vdW-DF-C09 gives Pb2TiSiO6 in P4/mmm (remark: doubtful: it includes the strain energy of another functional's geometry) a ΔEf of -2.34 eV per atom. RPA@r2SCAN predicts that CaRu2BSi2 in P4/mmm has a ΔEf of -0.48 eV per atom. MACE-MPA-0 (machine-learned potential) gives Ti4N3O in Cmmm a ΔEf of -1.99 eV per atom. PBEsol gives ScAgSe2 in P3m1 a ΔEf of -1.06 eV per atom. rVV10 gives ZrTaSnS6 in Cm a ΔEf of -1.09 eV per atom. PBEsol predicts that UCo2Ge2 in I4/mmm has a ΔEf of -0.32 eV per atom. SOGGA gives C16H48Ge4In2P2 in P-1 (remark: doubtful: it includes the strain energy of another functional's geometry) a ΔEf of -0.13 eV per atom. r2SCAN+SOC predicts that Sc3Rh2Pt in P4/mmm has a ΔEf of -1.16 eV per atom.